DFT results

Calculations on Pd₂Au₃In₃ [No. 157] with HSE06 hybrid DFT yield an electronic DOS in a window of about ±0.4 eV centered on the Fermi energy of 0.184 states/eV per atom.